First-principles data

crystal	space group	functional	remark	wavenumber of the lowest-lying optical phonon at the Brillouin zone centre (negative if imaginary) [1/cm]
Cd3Ag	No. 65	LDA	-	66.97
Ca3CoC4	No. 12	PET-OMat-S (machine-learned potential)	doubtful: it relaxed to a cell whose proportions differ from the given one's by over 8%	99.92
NiZnAl	Pmmm	SevenNet-0 (machine-learned potential)	doubtful: it relaxed to a cell whose proportions differ from the given one's by over 8%	87.52
VSnS2Se2	No. 164	r²SCAN+rVV10	-	19.84
Al2In2BiAsSb2	Fmm2	PBEsol	-	41.45
Y2Pt2In	Immm	PBEsol	-	69.71
Lu2FeZnO6	R-3	MACE-MPA-0 (machine-learned potential)	-	116.7
TaW3	No. 123	HSE06	-	154.2